{"compound": "CsCl(110) [Pm-3m]/GeSe(100) [Pnma] junction", "method": "r²SCAN+rVV10", "work of separation [J/m^2]": 0.275, "shortest nearest-neighbour distance across the interface [Å]": 3.36, "interface dipole (ID) [eV]": -0.611}